DFT results

β-PbF2(111), reaction Pb* + 2 F* + 2 SiH4(g) → Pb vacancy + PbH2(g) + 2 SiH3F(g) at a top Pb atom (originally bonded to 7 F), 1.35 nm² cell
functional: HSE06-D3(BJ)//r2SCAN+rVV10
remark: r2SCAN+rVV10 missed its lab check on which materials etch; may include a rearrangement of the surface; the vacancy's form may be peculiar to r2SCAN+rVV10
energy of the overall reaction per atom removed: 2.98 eV

bulk crystalline YF3 (Pnma), etch reaction YF3(s) + 3 HBr(g) → YBr3(g) + 3 HF(g)
functional: rev-vdW-DF2//r2SCAN+rVV10
remark: only r2SCAN+rVV10 has a lab check's verdict
energy of the overall reaction per atom removed: 4.33 eV

a-HfF4, reaction Hf* + 4 F* + 4 Zn(C2H5)2(g) → Hf vacancy + Hf(C2H5)4(g) + 4 ZnF(C2H5)(g) at a top Hf atom (originally bonded to 6 F), 1.39 nm² cell
functional: rev-vdW-DF2//r2SCAN+rVV10
remark: r2SCAN+rVV10 missed its lab check on which materials etch; one site of one small amorphous model
energy of the overall reaction per atom removed: 7.05 eV

bulk crystalline MgO (Fm-3m), etch reaction MgO(s) + 2 iPrOH(g) → Mg(OiPr)2(g) + H2O(g)
functional: ωB97M-V//r2SCAN+rVV10
remark: only r2SCAN+rVV10 has a lab check's verdict
energy of the overall reaction per atom removed: 3.20 eV

HfF4 surface with (-111) orientation, reaction Hf* + 4 F* + 4 Si(CH3)3(OCH3)(g) → Hf vacancy + Hf(OCH3)4(g) + 4 SiF(CH3)3(g) at a top Hf atom (originally bonded to 6 F), 1.78 nm² cell
functional: ωB97M-V//r2SCAN+rVV10
remark: r2SCAN+rVV10 missed its lab check on which materials etch
energy of the overall reaction per atom removed: 2.67 eV

NiCl2(10-14) with a single NiCl2 unit added, reaction Ni* + 2 Cl* + C2H6(g) → NiCl(C2H5)(g) + HCl(g) at the added Ni atom (originally bonded to 4 Cl), 1.44 nm² cell
functional: HSE06-D3(BJ)//r2SCAN+rVV10
remark: r2SCAN+rVV10 missed its lab check on which materials etch; another spin state is close in energy
energy of the overall reaction per atom removed: 3.37 eV

5-fold site on the GaF3(01-12) surface, reaction Ga* + 3 F* + N2H4(g) → Ga vacancy + GaF3(N2H4)(g) at a top Ga atom (originally bonded to 5 F), 2.01 nm² cell
functional: RPBE//r2SCAN+rVV10
remark: not checked against measurements
energy of the overall reaction per atom removed: 0.99 eV

CoCl2 surface with (10-14) orientation, reaction Co* + 2 Cl* + 2 H2O(g) → Co vacancy + Co(OH)2(g) + 2 HCl(g) at a top Co atom (originally bonded to 5 Cl), 1.49 nm² cell
functional: r2SCAN+rVV10
remark: this method missed its lab check on which materials etch
energy of the overall reaction per atom removed: 4.50 eV

bulk crystalline SnF4 (I4/mmm), etch reaction SnF4(s) + 3 HNMe2(g) → SnF(NMe2)3(g) + 3 HF(g)
functional: r2SCAN+rVV10
energy of the overall reaction per atom removed: 3.70 eV

5-fold site on the CrF3(01-12) surface, reaction Cr* + 3 F* + Sn(acac)2(g) → Cr vacancy + CrF2(acac)(g) + SnF(acac)(g) at a top Cr atom (originally bonded to 5 F), 1.27 nm² cell
functional: HSE06-D3(BJ)//r2SCAN+rVV10
remark: r2SCAN+rVV10 missed its lab check on which materials etch; includes a rearrangement of the surface
energy of the overall reaction per atom removed: 4.95 eV

5-fold site on the ScF3(100) surface, reaction Sc* + 3 F* + 3 Zn(C2H5)2(g) → Sc vacancy + Sc(C2H5)3(g) + 3 ZnF(C2H5)(g) at a top Sc atom (originally bonded to 5 F), 1.62 nm² cell
functional: r2SCAN+rVV10
remark: this method missed its lab check on which materials etch; includes a rearrangement of the surface; the vacancy's form may be peculiar to r2SCAN+rVV10
energy of the overall reaction per atom removed: 9.44 eV

CdF2(111), reaction Cd* + 2 F* + 2 pyridine(g) → Cd vacancy + CdF2(py)2(g) (py = pyridine) at a top Cd atom (originally bonded to 7 F), 1.50 nm² cell
functional: HSE06-D3(BJ)//r2SCAN+rVV10
remark: not checked against measurements
energy of the overall reaction per atom removed: 2.43 eV